* free-standing Hf0.5Zr0.5O2 slab (parent phase: monoclinic P21/c, orientation: (111), cation layers: 5), Hf and Zr occupying alternate planes, -1.5% equibiaxial strain, adsorbate-free: PBEsol on r2SCAN+rVV10 geometries (remark: not checked against measurements) surface energy (mean of both faces, relative to the equally strained crystal) 1.28 J/m^2, total energy minus that of the strain-free bulk P21/c structure 397.1 meV per cation, total energy of the uncleaved crystal at matching strain relative to that of undeformed monoclinic bulk (space group P21/c) 16.2 meV per cation, abs(E_vac(top face) − E_vac(bottom face)) 0.02 eV
* isolated slab with 5 metal-atom layers built from bulk non-polar Pbcn HfO2 in the (111) orientation, indexed with a = 4.9 Å, b = 5.7 Å, c = 5.2 Å, clean slab biaxially strained by +1.5%: PBEsol on r2SCAN+rVV10 geometries (remark: not checked against measurements) surface energy (mean of both faces, relative to the equally strained crystal) 1.36 J/m^2, total energy minus that of the strain-free bulk P21/c structure 570.5 meV per cation, total energy of the uncleaved crystal at matching strain relative to that of undeformed monoclinic bulk (space group P21/c) 148.2 meV per cation, abs(E_vac(top face) − E_vac(bottom face)) 0.00 eV
* a free-standing (211) film of 5 cation layers cut from antipolar orthorhombic (Pbca) ZrO2, indexed on a 10.1 × 5.3 × 5.1 Å cell, with 8 H2O taken up on each face per 91 Å² cell: r2SCAN on r2SCAN+rVV10 geometries (remark: the same calculation in r2SCAN+rVV10 missed its lab check) surface energy (mean of both faces, relative to the crystal and free H2O at 0 K) -0.30 J/m^2, mean H2O uptake energy per molecule, relative to the adsorbate-free film (negative if downhill) -1.100 eV